First-principles data

Crystal  Symmetry  Case  Method  Remark  Result  experiment
Rb2LiNF6  Fm-3m  -  r2SCAN meta-GGA  doubtful  direction-averaged hole mass m_h (harmonic mean) 3.670 m_0  -
fcc Ar  Fm-3m  -  DFT-LDA  doubtful  direction-averaged hole mass m_h (harmonic mean) 1.709 m_0  -
C4H5N3S  P-1  -  HSE03+SOC  doubtful  direction-averaged hole mass m_h (harmonic mean) 3.873 m_0  -
hexagonal CdSe  -  +2.25% [0001]/[11-20] shear strain  LAK  -  direction-averaged hole mass m_h (harmonic mean) 0.315 m_0; ΔE vs. the undeformed cell 0.666 meV/atom; shear stress τ 0.308 GPa  unstrained CdSe (P63mc): hole mass = 0.6 m_e (density-of-states)
tetragonal HfO2  -  -1.6% uniaxial deformation along [110]  r2SCAN meta-GGA  doubtful  direction-averaged hole mass m_h (harmonic mean) 1.193 m_0  -
Na3SiTe3  C2/m  -  HLE17  doubtful  direction-averaged hole mass m_h (harmonic mean) 1.161 m_0  -
ZrGeO4  I41/a  -1.5% biaxial strain in the (001) plane, other dimensions held  r2SCAN meta-GGA  doubtful  direction-averaged hole mass m_h (harmonic mean) 1.464 m_0  -
SnPbCd2Br4I4  P-1  -  r²SCAN+rVV10+SOC  -  direction-averaged hole mass m_h (harmonic mean) 1.132 m_0  -
Cd2MgZn3S6  Pm  -  r2SCAN meta-GGA  -  direction-averaged hole mass m_h (harmonic mean) 0.536 m_0  -
PbHfS3  R3c  -2.4% isotropic strain within the (0001) plane  GGA-PBEsol  -  direction-averaged hole mass m_h (harmonic mean) 0.565 m_0; ΔE vs. the undeformed cell 11.55 meV/atom; half-trace of the in-plane stress tensor (compression negative) -3.259 GPa  -
HgMg3S3Te  P3m1  -  r2SCAN meta-GGA  -  direction-averaged hole mass m_h (harmonic mean) 0.467 m_0  -
GeClBr  C2/m  -  GLLB-SC  -  direction-averaged hole mass m_h (harmonic mean) 1.959 m_0  -
CsBrF6  R-3m  -3% uniaxial deformation along [0001]  r2SCAN meta-GGA  doubtful  direction-averaged hole mass m_h (harmonic mean) 5.984 m_0  -
CsBrF2  R-3m  -  HSE06 hybrid DFT  doubtful  direction-averaged hole mass m_h (harmonic mean) 3.728 m_0  -
GeSi5  P-3m1  +2% strain along the [0001] axis, no transverse cell relaxation  GLLB-SC  -  direction-averaged hole mass m_h (harmonic mean) 0.203 m_0  -
Ba2YNbO6  Fm-3m  +0.5% uniaxial strain along [111]  GGA-PBEsol  doubtful  direction-averaged hole mass m_h (harmonic mean) 1.397 m_0  -
ordered K3Zn0.5Cd0.5H5  I-42m  +2% biaxial strain parallel to (001), zero out-of-plane strain  GGA-PBEsol  -  direction-averaged hole mass m_h (harmonic mean) 1.904 m_0; ΔE vs. the undeformed cell 1.252 meV/atom; half-trace of the in-plane stress tensor (compression negative) 0.678 GPa  -
C28H22O2S4  P2_1/c  pressurized to 2 GPa  rVV10  doubtful: two programs disagree under rVV10  direction-averaged hole mass m_h (harmonic mean) 1.212 m_0  -
C12H14N4O6Zn  P-1  -  r2SCAN meta-GGA  doubtful  direction-averaged hole mass m_h (harmonic mean) 2.805 m_0  -
C6H6BFO2  P21/c  -1% biaxial strain in the (010) plane  rVV10  -  direction-averaged hole mass m_h (harmonic mean) 4.322 m_0; ΔE vs. the undeformed cell 0.275 meV/atom; half-trace of the in-plane stress tensor (compression negative) -0.491 GPa  -
tetragonal zircon BiVO4  -  -1.6% isotropic strain within the (100) plane  r2SCAN meta-GGA  -  direction-averaged hole mass m_h (harmonic mean) 0.713 m_0; ΔE vs. the undeformed cell 7.552 meV/atom; half-trace of the in-plane stress tensor (compression negative) -5.158 GPa  -
Li4LuSc3Te8  C2/m  -  MS1  -  direction-averaged hole mass m_h (harmonic mean) 0.273 m_0  -
V2OH2F2  C2/c  +3.6% [010]/[001] shear strain  r2SCAN meta-GGA  doubtful  direction-averaged hole mass m_h (harmonic mean) 4.507 m_0  -
KTlO  C2/m  +1.6% uniaxial deformation along [100]  N12  -  direction-averaged hole mass m_h (harmonic mean) 1.720 m_0  -